DFT results

Crystal & Case & Functional & Remark & lg(k/s⁻¹) for the reaction starting from the adsorbed state, 250 °C \\
\hline
amorphous SiO2 with 4.1×10¹⁴ OH/cm² & reaction O-H* + RuO4 → O-RuO3(OH)* at a full inhibitor layer of 2,2,6,6-tetramethyl-3,5-heptanedione (enol) (bound by Hthd + OH* → C11H19O2* + H2O; 1.4 per nm²), less one molecule per cell,, 1.45 nm² cell, gas at 10 Pa & transition-state theory on HSE06-D3(BJ)//r2SCAN+rVV10 & not checked against measurements; its electronic state is in doubt; one patch of a glass that a learned potential made; the slab has a lower form; with estimated vibrations & -1.6 \\
amorphous Si3N4 film surface with NH2 and NH site densities of 4.3 and 4.3 nm⁻², respectively & reaction N-H* + SiH3Cl → N-SiH2Cl* + H2, 1.16 nm² cell, gas at 10 Pa & transition-state theory on ωB97M-V//r2SCAN+rVV10 & r2SCAN+rVV10 missed its lab check on sticking probabilities; its edge-sharing tetrahedra may be unusually reactive; one patch of a glass that a learned potential made; other bonds change too; the slab has a lower form; with estimated vibrations & -2.6 \\